Simulation summary

According to HSE06@PBE, Na2Si2O5 [Ccc2] ((001) in-plane biaxial strain of -0.5%) has a computed bandgap energy of 6.3 eV.

According to PET-OMat-S+D3(BJ) (machine-learned potential), CrSi2 [P6422] (+1.2% [0001] uniaxial strain) has an energy difference ΔE with respect to the unstrained lattice of 1.568 meV per atom and a uniaxial stress (tension positive) of 3.735 GPa.

In experiments on unstrained Zn8Ag5 (I-43m), the band gap is 0 eV (metallic, no gap). According to PBEsol, γ-Zn8Ag5 (-1.5% [111] uniaxial strain) has a computed bandgap energy of 0.0 eV.

At the PBE+D3(BJ) level, ordered Cd0.5Zn0.5ClBr [Cm] (+3% equibiaxial strain in (100), other strain components zero) shows a computed minimum direct band gap of 3.047 eV.

At the PET-OMAD-S (machine-learned potential) level, ordered Cd0.5Zn0.5S0.75Se0.25 [P3m1] (+3% equibiaxial strain in (0001), other strain components zero) shows a lowest zone-center optical phonon frequency (negative if imaginary) of 33.94 1/cm.

According to MACE-MPA-0 (machine-learned potential), Fe2CoAl [P4/mmm] (remark: doubtful: it relaxed to a cell whose proportions differ from the given one's by over 8%) has a lowest zone-center optical phonon frequency (negative if imaginary) of 182.6 1/cm.

According to PBE, 1T-RhTe2 ((0001) in-plane biaxial strain of -1.2%) (remark: without LO-TO splitting) has a top zone-centre optical mode of 184 1/cm.

As measured, unstrained As2S3 (amorphous) has an optical gap of 2.32 eV (Tauc plot). At the GW (G₀W₀@PBE) level, As2S3 [C2/m] (same cell size and shape as As2Se3) shows a computed bandgap energy of 1.2 eV.

According to MS2, a sheet of NbO2 (+0.5% biaxial strain in its plane) has a work function of 7.0 eV.

At the revPBE+D3(BJ) level, NaCl-type HgO (remark: doubtful) shows a N(E) within ~0.2 eV of E_F of 0.246 states/eV per atom.

At the EAM (force field) level, PtCoFe2 [Pmm2] ((001) in-plane biaxial strain of +0.8%) (remark: doubtful: it relaxed to a cell whose proportions differ from the given one's by over 8%) shows a mean atomic volume of 12 Å^3/atom.

According to MACE-MPA-0 (machine-learned potential), NbTiO4 [P-421m] has a mean atomic volume of 12 Å^3/atom.

At the PBEsol level, MoSi [P213] shows a N(E) within ~0.2 eV of E_F of 0.693 states/eV per atom.

According to PBE, Cu2BaPBr [I4mm] ((001) in-plane biaxial strain of +3%) has a lattice parameter a of 4.271 Å, a cell length c of 14.24 Å, a ρ_calc of 4.798 g cm⁻³, a mean distance to the closest neighbouring atom of 2.731 Å, a d_min(P–first shell) of 2.250 Å and a maximum distance from P to its first-shell neighbors of 2.250 Å.

At the r2SCAN level, ordered Hf0.5Zr0.5O2 [Pc] (under 16 GPa) shows a maximum distance from O to its first-shell neighbors of 2.219 Å and a relative volume change of -8.991 %.

According to PBEsol, BiCsO3 [Pm-3m] has a mean atomic volume of 16 Å^3/atom.